diamond cubic silicon (Fd-3m, no. 227), Co_i, lowest-energy configuration for each charge state by DD-r2SCAN -> relaxation volume (charge +1, Fermi level at the valence band top) 3.6 Å³, relaxation volume (charge +1, Fermi level at the conduction band bottom) 0.9 Å³, slope of the formation energy with tensile biaxial strain in the (001) plane (charge +1, Fermi level at the valence band top) -28 meV/%, slope of the formation energy with tensile strain under uniaxial stress along [110] (charge +1, Fermi level at the valence band top) -13 meV/%
rocksalt magnesium oxide, Ti_Mg, Δμ_i = 0 for all elements, relative to the elemental phases by HSE06 (remark: a hybrid suits this metal reservoir poorly; not checked against measurements) -> formation energy with Fermi level in mid gap -0.41 eV, most stable charge with Fermi level in mid gap 1 e, formation energy with Fermi level at valence band top (charge +2) -6.74 eV, formation energy with Fermi level at valence band top (charge +1) -3.68 eV, formation energy with Fermi level at valence band top (charge 0) 1.25 eV
reaction GeCl(NH2)3(g) + e⁻ → GeCl(NH2)2(g) + NH2⁺(g) + 2e⁻ by r2SCAN-D4//ωB97X-D3(BJ) (remark: not checked against measurements) -> thermochemical threshold energy at 0 K 14.50 eV
a-In–Ga–Zn–O with cation ratio In:Ga:Zn = 3:2:1, O atom (bonded to 1 In, 1 Ga and 1 Zn at 1.84 to 2.11 Å), defect-free, melt-quenched sample 1 by r2SCAN (remark: such values missed their lab check; a learned potential made the glass) -> quadrupole coupling C_Q of ¹⁷O 4.28 MHz, field-gradient asymmetry η 0.56
Ir (Fm-3m), free-standing 0.41 nm thick (110) film, 3 atomic layers by r2SCAN -> relaxed interlayer spacing (layers 1 and 2 from the top) 1.247 Å, relaxed interlayer spacing (layers 2 and 3 from the top) 1.247 Å
non-crystalline SiO2 with 4.1 surface OH per nm², reaction O-H* + Si(nPr)Cl3 → O-Si(nPr)Cl2* + HCl (first ligand exchange), A = 1.45 nm² per surface cell by r2SCAN+rVV10 (remark: one patch of a glass that a learned potential made) -> lower bound on the transition state's imaginary frequency 37 cm-1
ZrO2:Ge (polar orthorhombic, Pca2_1) with Ge on 6.25% of cation sites and 3.12% of O sites vacant, the vacancies uncompensated, zero stress, single Zr30Ge2O62 SQS, homogeneous polarization switching via the tetragonal phase by HSE06 on r2SCAN+rVV10 geometries (remark: not checked against measurements; the tetragonal structure is distorted; the reversed state isn't stable) -> barrier to reach the tetragonal phase 21.6 meV per formula unit
gas-phase reaction SnBr4 → SnBr3 + Br by ωB97M(2)//PBE0-D3(BJ) -> bond dissociation enthalpy at 298 K 294.0 kJ/mol
amorphous In-Ga-Zn oxide (In:Ga:Zn = 1:1:4), O atom (bonded to 1 Ga and 3 Zn; 3.33 Å from the defect) at an O vacancy holding one H (charge -1; as H on metal; the missing O was bonded to 4 Zn; nearest metals Zn at 1.5 Å, Zn at 1.7 Å, In at 2.1 Å, Zn at 2.7 Å and Zn at 3.3 Å) by r2SCAN (remark: not checked against measurements; a learned potential made the glass; it may ionize in a larger cell; metals trap two of the electrons, and in HSE06 such forms are almost never as stable as charge +1; without the cell's charged background, about 0.2 eV higher per unit of positive charge; with the core hole its sign may differ) -> initial-state O 1s binding-energy shift (relative to its element's mean in the defect-free film) -0.30 eV, initial-state O 1s binding-energy shift (relative to the same atom without the defect) -0.17 eV
the reaction CH3OH* + Cl* → CH3O* + HCl* on Mo(110) by harmonic transition-state theory on RPBE//rev-vdW-DF2 (remark: probably too high; no saddle, and the path may rise further) -> log10 of the forward rate constant in s⁻¹ (200 °C, per site at unit coverages) -0.4, log10 of the forward rate constant in s⁻¹ (300 °C, per site at unit coverages) 2.1, log10 of the forward rate constant in s⁻¹ (400 °C, per site at unit coverages) 3.8, log10 of the backward rate constant in s⁻¹ (300 °C, per site at unit coverages) 9.0
low-density a-InGaZnO4 model with ρ = 5.24 g·cm⁻³, O atom (of a hydroxyl; neighbours In at 2.11 Å (which has 4 O), In at 2.13 Å (5 O); H at 0.964 Å; 0.96 Å from the defect) at an O vacancy holding two H (charge +2; as one H on metal and a hydroxyl; the missing O was bonded to 2 In and 2 Zn; nearest metals In at 2.0 Å, In at 2.2 Å, Zn at 2.2 Å, Zn at 2.3 Å and Ga at 3.4 Å) by LAK ΔSCF on r2SCAN geometries (remark: a learned potential made the glass; without the cell's charged background, about 0.2 eV higher per unit of positive charge) -> core-level O 1s binding-energy shift (relative to its element's mean in the defect-free film) 1.61 eV
gaseous TiCl4(NH3), name: amminetetrachlorotitanium by ωB97M-V//ωB97X-D3(BJ) -> Ti 3d share of the extra electron's orbital in the relaxed anion 75 %, Cl 3p share of the extra electron's orbital in the relaxed anion 16 %, share of the extra electron's orbital in the relaxed anion that lies outside the free atoms' occupied shells 8 %, root-mean-square radius of the extra electron's orbital in the relaxed anion 1.3 Å
WSi2 (I4/mmm), Ni migration by the vacancy mechanism, on W's site, paired with a vacancy of W by PBEsol on r2SCAN geometries (remark: not checked against measurements; an upper bound; activation energies built on it missed their lab check) -> migration barrier (within the (001) plane) 6.70 eV, upper bound on the migration barrier (in all three dimensions) 7.11 eV, top of the highest hop in which the guest moves (above the lowest guest-vacancy pair) 2.83 eV
gas-phase reaction TaHCl4 → TaCl3 + HCl by ωB97M(2)//PBE0-D3(BJ) (remark: not checked against measurements; the program warned about an electronic state) -> activation enthalpy at 298 K (one step) 241.6 kJ/mol
gaseous PH3⁺, doublet, cation of: phosphine by ωB97X-D3(BJ) -> P-H distance (center to ligand) 1.402 Å, H-P-H angle 113 degrees
beta-Si3N4 (0001) with 6.0 OH and 6.0 NH groups per nm², reaction Mo(CO)6 → Mo(CO)5* + CO, 1.50 nm² supercell, gas pressure 10 Pa by transition-state theory on ωB97M-V//r2SCAN+rVV10 (remark: r2SCAN+rVV10 missed its lab check on sticking probabilities; the slab has a lower form) -> log10 of the net rate per site in s⁻¹, ignoring competing reactions (150 °C) -10.3, log10 of the net rate per site in s⁻¹, ignoring competing reactions (250 °C) -8.4, log10 of the net rate per site in s⁻¹, ignoring competing reactions (350 °C) -7.0, log10 of the net rate per site in s⁻¹, ignoring competing reactions (450 °C) -6.0
amorphous Ga2O3, Ga atom (with a share of the trapped electrons; neighbours O at 1.88, 1.88 and 1.94 Å; nearest metal Ga at 2.46 Å; 1.31 Å from the defect) at an O vacancy holding one H (charge -1; as H on metal; the missing O was bonded to 3 Ga; nearest metals Ga at 1.3 Å, Ga at 1.8 Å, Ga at 2.5 Å, Ga at 3.0 Å and Ga at 3.1 Å) by HSE06 ΔSCF on r2SCAN geometries (remark: not checked against measurements; a learned potential made the glass; metals trap two of the electrons, and in HSE06 such forms are almost never as stable as charge +1; without the cell's charged background, about 0.2 eV higher per unit of positive charge) -> core-level Ga 2p binding-energy shift (relative to its element's mean in the defect-free film) -0.16 eV
Cu2Al3 (P-3m1), Al vacancy, the 1a Al site by RPBE + defect scattering theory (remark: not checked against measurements) -> residual resistivity in the dilute limit (averaged over directions) 9.84 μΩ cm per at.%
monoclinic HfO2 (P21/c), N migration by the vacancy mechanism, path: the lowest for long-range travel along one line, on O's site, paired with a vacancy of O, charge +1 by HSE06 (remark: not checked against measurements) -> migration barrier 2.43 eV
wurtzite AlN alloyed with La at 8.33% of the cation sites, (0001) film, biaxial strain ε = -3%, one quasi-random cation arrangement in an Al44La4N48 cell by LDA (remark: the same calculation in r2SCAN+rVV10 missed its lab check) -> electromechanical coupling kt² 3.3 %
structurally amorphous Ir80C20, liquid-quenched by r2SCAN on PBEsol geometries (remark: some light atoms bonded to each other; not fully relaxed; a learned potential made the glass) -> density of states at the Fermi level 0.79 states/(eV atom)
O vacancy close to the Al0.25Ga0.75N(0001)/Al2O3 interface, 4.7 Å from the N-face Al0.25Ga0.75N (000-1) interface (interface 2) into the amorphous Al2O3, bonded to 3 Al by TASK (remark: one site in one model; a lower structure may be missing; the same calculation in HSE06 missed its lab check) -> effective correlation energy U (charge +1) 0.32 eV
gas-phase reaction MoF6 + Si(CH3)(OSiH3)3 → Mo(CH3)F5 + SiF(OSiH3)3, second reactant: a molecular model of a methyl; surface modeled: a low-k organosilicate by transition-state theory with Eckart tunneling on PBE0-D3(BJ)//ωB97X-D3(BJ) (remark: not checked against measurements) -> log10 of the rate constant in cm³ molecule⁻¹ s⁻¹ (100 °C, high-pressure limit) -44.5, log10 of the rate constant in cm³ molecule⁻¹ s⁻¹ (200 °C, high-pressure limit) -38.5, log10 of the rate constant in cm³ molecule⁻¹ s⁻¹ (300 °C, high-pressure limit) -34.6, log10 of the rate constant in cm³ molecule⁻¹ s⁻¹ (400 °C, high-pressure limit) -31.8
bond scission of adsorbed SiH3F that gives SiH2F* and H* on rhodium (111) by optB88-vdW//rev-vdW-DF2 (remark: the same calculation in rev-vdW-DF2 missed its lab check; it probably has a faster way to split; no saddle was found on the path; a reactant or product has no intact minimum; further bonds break past the saddle) -> energy of the proposed path's top relative to the gas-phase reactant -0.19 eV
bcc tungsten, C interstitial migration, path: the lowest for long-range travel by RPBE (remark: the same calculation in PBEsol missed its lab check) -> lowest principal value of the saddle's elastic dipole less the ground state's orientation average (positive if it expands the crystal) -7.2 eV, middle principal value of the saddle's elastic dipole less the ground state's orientation average (positive if it expands the crystal) 7.5 eV, highest principal value of the saddle's elastic dipole less the ground state's orientation average (positive if it expands the crystal) 7.5 eV
formation of Al(N(CH3)2)2* and Me-amd* from Al(N(CH3)2)2(Me-amd)* on a CoAl(110) slab terminated by aluminum and cobalt, Me-amd: N,N'-dimethylacetamidinate by optB88-vdW//rev-vdW-DF2 (remark: this method puts whole depositions too far uphill) -> reaction energy (each species adsorbed separately) -0.45 eV
Ru2Al3 (I4/mmm, no. 139), W_Al, Al 2a site by PBEsol (remark: not checked against measurements) -> formation energy relative to that of W's most stable site (extreme Ru-rich limit, where a native defect costs no energy) 0.00 eV, formation energy relative to that of W's most stable site (extreme Al-rich limit, where a native defect costs no energy) 0.00 eV, formation energy relative to that of W's most stable site (chemical potentials midway between their two extremes) 0.00 eV
NH2/NH3-terminated AlN(0001), with NH2 on 3/4 and NH3 on 1/4 of the topmost Al atoms, reaction NH2* + aniline → NHPh* + NH3, A = 1.00 nm² per cell by rev-vdW-DF2//r2SCAN+rVV10 (remark: not checked against measurements; other bonds change too; the polar slab has an unscreened field) -> reaction energy (from the separated reactants to the separated products) 0.40 eV, desorption energy of the gaseous product 0.30 eV
H interstitial near the Si(001) interface with Si3N4, 0.3 Å into the Si from interface 2, bonded to 1 N at charge +1, bonded to 1 Si at charge -1, Fermi level at the VBM of Si, against H2 molecules by HISS (remark: one site in one model; not checked against measurements) -> formation energy (charge +1) -0.59 eV, formation energy (charge -1) 0.94 eV
loss of one Cu atom from Cu(O2CH) to give O2CH in the gas phase by ωB97M-V//ωB97X-D3(BJ) (remark: not checked against measurements) -> bond dissociation energy at 0 K 3.69 eV
clean Ru(0001) surface, surface Ru atom (bonded to 9 Ru, and to Cl and Si of the adsorbate; level with the adsorbate-free surface's top heavy atom) beside reacted SiH2Cl2 (split into Cl2Si (on Ru) and 2 × H (on Ru)), surface coverage 0.99 nm⁻² by RPBE ΔSCF on r2SCAN+rVV10 geometries (remark: its lab check passed, but had no case like this; other products may be lower) -> core-level Ru 3d5/2 binding energy (from the Fermi level, calibrated to one measured line) 279.77 eV, core-level Ru 3d5/2 binding-energy shift (relative to the substrate's own line) -0.23 eV
the gas-phase reaction NCCHO → HCO + CN by r2SCAN-D4//PBE0-D3(BJ) (remark: not checked against measurements) -> reaction enthalpy at 298 K 425.3 kJ/mol